Computed values

## amorphous In-Ga-Zn oxide (In:Ga:Zn = 2:3:1), nearest metal to an H on metal at interstitial H (charge -1)
LAK ΔSCF on r²SCAN geometries results
remark: not checked against measurements; a learned potential made the glass; without the cell's charged background, about 0.2 eV higher per unit of positive charge; most sites include a lasting rearrangement of the glass; most sites probably have a lower form
core-level Ga 2p binding-energy shift (relative to its element's mean in the defect-free film, mean over 15 sites where that is Ga): -0.21 eV
core-level Ga 2p binding-energy shift (relative to its element's mean in the defect-free film, lowest of 15 sites where that is Ga): -0.82 eV
core-level Ga 2p binding-energy shift (relative to its element's mean in the defect-free film, highest of 15 sites where that is Ga): 0.10 eV
core-level Ga 2p binding-energy shift (relative to its element's mean in the defect-free film, mean over the 7 sites where it's bonded to 3 O and 1 H): -0.19 eV
core-level Ga 2p binding-energy shift (relative to its element's mean in the defect-free film, mean over the 6 sites where it's bonded to 4 O and 1 H): -0.12 eV